DFT results

At the rev-vdW-DF2 level, the saddle point for H migration into the W(100) surface (between the most favorable site in the first 2.15 Å below the surface and the most favorable one 2.15–4.3 Å down, 1.2 H atoms/nm²) shows a height of H above the clean surface's top atoms of -1.78 Å, a distance from H to the nearest W of 1.82 Å and a Bader charge of H of -0.43 e.
At the rev-vdW-DF2 level, an adatom of hydrogen on the (10$\bar{1}$0)-oriented ruthenium surface (most favorable site of the most weakly adsorbed atom at a surface coverage of 14.4 H atoms per nm² (10 per supercell), the rest left on the surface) shows a height of H above the clean surface's top atoms of 0.86 Å, a distance from H to the nearest Ru of 1.86 Å, a distance from H to the nearest H of 2.05 Å, a distance from H to the nearest other H of the layer of 2.05 Å and a Bader charge of H of -0.18 e.